1. a-InGaZnO (In:Ga:Zn = 1:4:1), O atom (bonded to 2 Ga and 1 Zn; 2.99 Å from the defect) at an O vacancy holding one H (charge -1; as H on metal; the missing O was bonded to 1 In, 2 Ga and 1 Zn; nearest metals Ga at 1.7 Å, Zn at 2.1 Å, In at 2.3 Å, Ga at 2.6 Å and Ga at 3.4 Å): HSE06 on r²SCAN geometries (remark: such values missed their lab check; a learned potential made the glass; metals trap two of the electrons, and in HSE06 such forms are almost never as stable as charge +1; includes a lasting rearrangement of the glass; the sign means little, as η is near 1) ¹⁷O C_Q -3.34 MHz
2. 4-atom Sb cluster on clean Ge(100), p(2×2) asymmetric-dimer reconstruction, non-reacted adsorption configuration: GGA-PBEsol (remark: the same calculation in r2SCAN+rVV10 missed its lab check) energy of the heaped or upright form relative to the flat-lying form 0.33 eV
3. amorphous SiO2 with 4.1 OH/nm², band of the symmetric C-H stretch of CH2 bonded to two C (mixed with the symmetric C-H stretch of CH3 bonded to C; one mode per cell) at the reacting site before the step O-H* + O-Si(nPr)Cl2* → (O)2Si(nPr)Cl* + HCl (earlier: Si(nPr)Cl3 binds at O-H and loses Cl as HCl), slab model with a cell area of 1.5 nm²: rev-vdW-DF2 (remark: one small patch, and a learned potential made the glass) average bond length for the stretching mode 1.104 Å
4. gaseous AlCl2(OSiH3), name: dichloro(siloxo)aluminium: G0W0@ωB97X-D3(BJ)//ωB97X-D3(BJ) (remark: not checked against measurements) binding energy of occupied level 8, counted from the highest, with levels of like energy grouped 14.8 eV, binding energy of occupied level 9, counted from the highest, with levels of like energy grouped 16.1 eV, binding energy of occupied level 10, counted from the highest, with levels of like energy grouped 19.1 eV, binding energy of occupied level 11, counted from the highest, with levels of like energy grouped 25.4 eV, binding energy of occupied level 12, counted from the highest, with levels of like energy grouped 30.7 eV
5. NbAl3 in I4/mmm, W atom occupying a Nb lattice site (W_{Nb}), rich limits from the elemental reference phases or the onset of spontaneous vacancy formation, neglecting secondary compound phases: RPBE on r²SCAN geometries (remark: not checked against measurements) heat of solution of bulk tungsten at the Nb-rich limit 1.08 eV, heat of solution of bulk tungsten at the Al-rich limit -0.60 eV
6. cyclo[CH2CH2CHCHCH2CHCHCH] surface species on rhodium (100): RPBE//rev-vdW-DF2 (remark: the same calculation in rev-vdW-DF2 missed its lab check; some starts fell apart, so it may be short-lived) formation energy with CH4(g) and H2(g) as reference states 8.96 eV
7. amorphous form of In2O3, In atom (bonded to 6 O; 3.69 Å from the defect) at interstitial H (charge -1; as H on metal; nearest metals In at 1.9 Å, In at 2.8 Å, In at 2.8 Å, In at 3.1 Å and In at 3.5 Å): r²SCAN (remark: such values missed their lab check, which had only other elements; a learned potential made the glass; usually not the lowest form at this charge; the sign means little, as η is near 1) C_Q(¹¹⁵In) 74 MHz, electric field gradient asymmetry parameter 0.95
8. initially bare TiN(100), then modified (added H: 11.2 per nm²), recoil ejection of TiH from the surface, kick along the outward normal to the group TiH as a whole, which has 4 Ti-N and 1 Ti-H bonds to the surface and whose Ti lies 2.67 Å below the highest atom, 0.71 nm² cell at 0 K, one trajectory after a recoil of 8.857 eV: r²SCAN molecular dynamics magnetisation integrated within the TiH group's atomic spheres at t = 8.8 fs 0.00 μ_B, magnetisation integrated within the TiH group's atomic spheres at t = 19.24 fs 1.06 μ_B, magnetisation integrated within the TiH group's atomic spheres at t = 29.63 fs 1.47 μ_B, magnetisation integrated within the TiH group's atomic spheres at t = 43.13 fs 1.81 μ_B, magnetisation integrated within the TiH group's atomic spheres at t = 59.63 fs 2.00 μ_B, magnetisation integrated within the TiH group's atomic spheres at t = 80.63 fs 2.05 μ_B
9. Ga-site vacancy close to the interface of Si3N4 on the polar Al0.25Ga0.75N faces, 3.2 Å from interface 1 on the Al0.25Ga0.75N side, metal-face Al0.25Ga0.75N(0001) in contact with Si3N4: HISS (remark: one site in one model; a metastable level in HSE06; the defect moves or rebonds away from this site; includes a wider rearrangement of the stack; a broken-symmetry spin state; the same calculation in HSE06 missed its lab check) Fermi level position above the Al0.25Ga0.75N VBM where the stable charge state changes between +2 and +1 0.56 eV
10. a-InGaZnO4 model prepared by cooling at 3 K/ps, O atom (bonded to 1 In, 1 Ga and 1 Zn; 3.42 Å from the defect) at an O vacancy holding one H (charge -1; as H on metal; the missing O was bonded to 1 In, 1 Ga and 1 Zn; nearest metals Ga at 1.6 Å, In at 1.9 Å, Zn at 1.9 Å, Ga at 3.2 Å and In at 3.5 Å): HSE06 on r²SCAN geometries (remark: such values missed their lab check; a learned potential made the glass; metals trap two of the electrons, and in HSE06 such forms are almost never as stable as charge +1; includes a lasting rearrangement of the glass; the sign means little, as η is near 1) ¹⁷O C_Q -3.18 MHz
11. S_Se in free-standing puckered monolayer GeSe: HSE06 (remark: the defect holds the carrier little better than the perfect sheet does; the same atoms are lower as another defect; an unsure charge correction; such values missed their lab check) (2-/0) thermodynamic transition level above the valence band edge 2.22 eV, (2-/0) thermodynamic transition level below the conduction band edge -0.31 eV, ε(0/-2) − E_vac -2.89 eV
12. Ir substituting for one Si atom at a depth of 3.0 Å in Co/Si-terminated CoSi(100): RPBE on rescaled rev-vdW-DF2 geometries (remark: the same calculation in rev-vdW-DF2 missed its lab check on pure metals) segregation energy ΔE_seg referenced to a like site 4.4 Å beneath the surface (negative values favour this site) -0.09 eV
13. thermal ALD of HfSi on Si-terminated HfSi(210) (axes b < c < a) from Hf(CH3O)(MeCp)2(CH3), then SiHCl3, then H2, doses: 10 Pa for 2 s then 100 Pa for 10 s then 100 Pa for 10 s, with 5 s purges: a mean-field microkinetic model on optB88-vdW//rev-vdW-DF2 (worse than guessing on published processes) (remark: this model missed its lab check; the model has no sink for the precursor's carbon, so any that stays limits growth; some by-products' volatility is assumed; no growth of HfSi, with solid HfO2 favoured; that may be false, as this functional puts deposition too far uphill) net Hf growth per cycle at 400 °C 0.00 atoms/nm², net Si growth per cycle at 400 °C 0.00 atoms/nm²
14. splitting of surface-bound NH3 into surface-bound NH2 and one H adatom on Mo(321) with C6H5C2H5 preadsorbed at an areal density of 1.2 nm⁻², 1.67 nm² cell, PhEt: ethylbenzene: rev-vdW-DF2 N-H separation at the saddle point for the dissociating bond 1.36 Å, imaginary frequency of the transition state (magnitude, rigid slab) 1244 cm⁻¹, net atomic Bader charges summed over the adsorbate in the transition state -0.31 e, E_ZPE(TS) − E_ZPE(IS) -0.16 eV
15. CCHCHCHCHC* + O* -> CCHCHCHCC* + OH* on Ir (100): harmonic transition-state theory on r²SCAN+rVV10//rev-vdW-DF2 (remark: the same calculation in rev-vdW-DF2 missed its lab check on barriers) log10 k_fwd (s⁻¹ per site, unit coverages) at 200 °C -0.8, log10 k_fwd (s⁻¹ per site, unit coverages) at 300 °C 1.8, log10 k_fwd (s⁻¹ per site, unit coverages) at 400 °C 3.6, log10 of the reverse rate constant in s⁻¹ at 300 °C, per site at unit coverages -2.5
16. bare α-Al2O3(0001), reaction WCl5 → WCl4* + Cl* (dissociative adsorption), computational cell spanning 1.37 nm^2: r²SCAN+rVV10 product-state change in the outward cell dipole, referenced to the surface before the step -0.61 e Å
17. the reaction Si3H8* → SiH3SiH2* + SiH3* on Si-terminated Mo3Si(110) precovered with 14.8 F per nm², 1.35 nm² cell: rev-vdW-DF2 (remark: the layer has a lower arrangement that the search missed; the surface itself rearranges; counts from the reactant's rearranged layer; the top may be too high, as its layer is in a higher form than the reactant's; may include a further rebuilding of the surface; the barrier may be too low, as DFT didn't follow the whole path; an earlier saddle may be higher) breaking Si–Si bond length in the transition state 3.36 Å, imaginary frequency of the transition state (magnitude, rigid slab) 125 cm⁻¹, net atomic Bader charges summed over the adsorbate in the transition state 0.29 e, E_ZPE(TS) − E_ZPE(IS) 0.03 eV
18. bare Cu(111), C atom (in C2H6Al; bonded to 3 H and Al; one of 2 alike) of the adsorbed product of the step AlMe3 → AlMe2* + Me*, coverage 1.14 per nm²: r²SCAN on r²SCAN+rVV10 geometries (remark: the product may have lower forms) Q_Bader of C (ground state) -0.66 e, Bader charge on C in the core-hole state, including the charge of the hole -1.33 e, change in adsorbate Bader electron population from the ground state to the core-hole state (overestimates electron transfer) 0.55
19. O adlayer on the Al-terminated Ni2Al3(10-11) surface, periodic surface cell of 1.21 square nanometres: rev-vdW-DF2 (remark: the surface itself rearranges; lies above a mixture of thinner and denser layers in rev-vdW-DF2; may be far too high, as forms that rebuild the surface were set aside) work function at an adsorbate density of 14.1 nm⁻² 4.60 eV, average net Bader charge on each adsorbate at 14.1 nm^-2 -1.69 e
20. silicon vacancy (V_Si) near the interface of SiO2 with (001)-oriented Si0.5Ge0.5 coherently strained to silicon, 2.2 angstroms inside the Si0.5Ge0.5 from interface 1, at a site with 2 Ge and 2 Si bonds: TASK (remark: one site in one model; the same calculation in HSE06 missed its lab check) Fermi level position above the Si0.5Ge0.5 VBM where the stable charge state changes between -1 and -2 0.54 eV
21. amorphous CaMgSi2O6 network, reaction Mg-O + NH3 → Mg-NH2 + H-O of one molecule with one Mg-O bond, at one 1.99 Å bond picked as typical, with the attacked Mg bonded to 5 O, and the leaving O to 1 Si, 1 Mg and 1 Ca at angles of 101° and 114° to the bond, at the transition state: r²SCAN+rVV10 (remark: a learned potential made the glass; other bonds change too; the product is barely a minimum) net Bader charge of the magnesium atom under attack 1.68 e, Bader charge on the leaving O atom -1.51 e, QTAIM charge of the molecule's N atom -1.54 e, transferred-H Bader charge 0.58 e
22. single Zn atom adsorbed on the pristine β-Si3N4(0001) surface: GGA-PBEsol (remark: the same calculation in r2SCAN+rVV10 missed its lab check on metal adatoms; the adatom is metastable, as it's lower once it enters or rearranges the surface; it lies within the top layers, so is no ordinary adatom; the surface is metastable, as it has a lower form) adatom adsorption energy E_ads (gas-phase atom as zero, negative if bound) -2.112 eV
23. amorphous In-Zn oxide (In:Zn = 1:5), O atom (bonded to 4 Zn at 1.93 to 2.04 Å), defect-free, quenched sample 5: r²SCAN (remark: such values missed their lab check; a learned potential made the glass; the sign means little, as η is near 1) ¹⁷O C_Q -2.57 MHz, electric field gradient asymmetry parameter 0.95
24. ZrC in Fm-3m, interstitial B diffusion: RPBE + harmonic transition-state theory on rescaled r²SCAN geometries and vibrations (remark: not checked against measurements; most of the impurity would be trapped at vacancies, so a measured diffusivity would be lower) log₁₀ D (D in m²/s) at 100 °C -13.3, log₁₀ D (D in m²/s) at 400 °C -10.4, log₁₀ D (D in m²/s) at 800 °C -9.1, effective activation energy of diffusivity, −kB d(ln D)/d(1/T), at 400 °C 0.47 eV, log10 of the diffusion pre-exponential factor D0 (m²/s) at 400 °C -6.9